rev-vdW-DF2 predicts that Y4AlGaN6 [C2/m] (remark: doubtful: the cell and its end members may not have kept one structure) has an energy of mixing from Y2AlN3 and Y2GaN3 in the Immm structure of -7.790 meV/atom.